First-principles data

compound; case; theory; remark; energy of the heaped or upright form less the flat-lying form [eV]
Pd 5-atom cluster supported on TiN(111) with a complete O layer occupying the next layer of N sites; unreacted with the surface; RPBE; "the same calculation in r2SCAN+rVV10 missed its lab check; an idealized termination"; -1.36
a 4-atom Au cluster on monolayer 1T-PtSe2; unreacted with the surface; rev-vdW-DF2; the same calculation in r2SCAN+rVV10 missed its lab check; -0.40
cluster of 5 niobium atoms on adsorbate-free CoSi₂(111) whose surface is a Si-Co-Si trilayer; unreacted with the surface; r²SCAN+rVV10; "this method missed its lab check; a larger cell may hold a lower, longer shape; rests on an intact structure that is metastable against reacting with the surface; the flat form isn't level"; 0.05
a 4-atom Sn cluster on β-Si3N4(10-10) with 4.5 NH2 and 4.5 NH per nm²; unreacted with the surface; rev-vdW-DF2; "the same calculation in r2SCAN+rVV10 missed its lab check; may include a change of the surface itself; the flat form isn't level"; -0.16
a 6-atom Zn cluster on 4H-SiC(0001), with one H on each top Si atom; unreacted with the surface; r²SCAN+rVV10; "this method missed its lab check; a larger cell may hold a lower, longer shape"; -0.02
a 5-atom Zn cluster on Ta(110); unreacted with the surface; r²SCAN+rVV10; this method missed its lab check; 0.67
W_3 on hydroxylated m-HfO₂(-111) (2.3 terminal and 2.3 bridging OH groups per nm²); unreacted with the surface; rev-vdW-DF2; "the same calculation in r2SCAN+rVV10 missed its lab check; rests on an intact structure that is metastable against reacting with the surface"; 0.60
indium cluster (n = 4) on a bare TiC(100) substrate; unreacted with the surface; RPBE; the same calculation in r2SCAN+rVV10 missed its lab check; 0.55
In_4 on ML 1T-SnS₂; unreacted with the surface; DFT-PBEsol; the same calculation in r2SCAN+rVV10 missed its lab check; 0.24
antimony cluster (n = 5) on a bare MgO(100) substrate; unreacted with the surface; rev-vdW-DF2; "the same calculation in r2SCAN+rVV10 missed its lab check; the program warned about an electronic state; the flat form isn't level"; -0.46
zinc cluster (n = 4) on a bare InP(110) substrate; unreacted with the surface; HSE06+D3(BJ)//r²SCAN+rVV10; "the same calculation in r2SCAN+rVV10 missed its lab check; the heaped form may be barely stable, or a saddle; the flat form isn't level"; 0.68
3-atom Co cluster on the bare m-ZrO₂(-111) surface; unreacted with the surface; rev-vdW-DF2; the same calculation in r2SCAN+rVV10 missed its lab check; 0.20
6-atom Rh nanocluster on the clean surface of hexagonal La₂O₃, (0001) orientation; unreacted with the surface; DFT-PBEsol; the same calculation in r2SCAN+rVV10 missed its lab check; -1.35
manganese cluster containing 5 atoms, supported on rhodium(111); unreacted with the surface; RPBE; the same calculation in r2SCAN+rVV10 missed its lab check; 1.29
a 5-atom Mo cluster on bare α-MoO3(010); unreacted with the surface; DFT-PBEsol; "the same calculation in r2SCAN+rVV10 missed its lab check; an atom lies within the surface; a larger cell may hold a lower, longer shape"; -0.60
Sb_5 on ML 1T-HfS₂; unreacted with the surface; rev-vdW-DF2; the same calculation in r2SCAN+rVV10 missed its lab check; -1.32